Simulation summary

Na2HCl [R-3m] (+2% biaxial strain in the (0001) plane) was studied in GGA-PBEsol, where its static dielectric constant κ equals 9.7.
hafnium germanate [P-421m] was studied in GGA-PBE, where its static dielectric constant κ equals 25.3.
ordered Hf0.5Zr0.5S2 [P-3m1] (at a pressure of 1 GPa) was studied in PBE+D3(BJ), where its static dielectric constant κ equals 33.9.
silicon(IV) oxide [P213] was studied in GGA-PBE, where its static dielectric constant κ equals 4.0. As measured, SiO2 (phase not stated) has a static permittivity of 3.9.
Within GGA-PBE, ordered Mg0.75Zn0.25O [Imm2] (under uniaxial strain of +2% in the [100] direction, other dimensions fixed) is found to have a static dielectric constant κ of 9.9.
Within GGA-PBEsol, ordered Ge0.25Si0.75O2 [Immm] (-1.5% equibiaxial strain in (001)) is found to have a static dielectric constant κ of 11.4.
α-lead difluoride [Pnma] (+0.5% equibiaxial strain in (010)) was studied in GGA-PBEsol, where its static dielectric constant κ equals 37.5. When unstrained PbF2 (phase not stated) is measured, the static permittivity is 26.3 (298 K).
Within GGA-PBE, magnesium germanium nitride [R-3m] (under uniaxial strain of +0.8% in the [0001] direction) is found to have a static dielectric constant κ of 24.7.
YSi2TaO8 [I-4m2] ([001]–[110] shear strain: +4.5%) was studied in GGA-PBEsol, where its static dielectric constant κ equals 12.6.
wurtzite MgTe [P63mc] (+0.8% biaxial strain in the (11-20) plane) was studied in GGA-PBE, where its static dielectric constant κ equals 8.1. Measurements on unstrained MgTe (β, wurtzite, P63mc) find a static permittivity of 6.1.
Within r²SCAN, ordered SrZr0.5Ti0.5O3 [I4/m] (under uniaxial strain of +1% in the [001] direction, other dimensions fixed) is found to have a static dielectric constant κ of 83.9.
cubic strontium difluoride [Fm-3m] was studied in DFT-LDA, where its static dielectric constant κ equals 6.6. Experimentally, it has a static permittivity of 6.2 (fluorite, 298 K).